Cs2AgCl (R3m, #160) was studied in TASK, where its calculated band gap equals 3.3 eV.
Within LDA (VWN), YFI2 (P6_3/mmc, #194) is found to have a hole mass (harmonic mean over directions) of 0.623 m_e.
Within DFT (r2SCAN), SrLaCu2As2 (P-3m1) is found to have a formation energy of -1.0 eV per atom.
TiHfCAs (P6_3mc, #186) was studied in PET-MAD-S 1.6 (machine-learned potential), where its bulk modulus equals 159 GPa.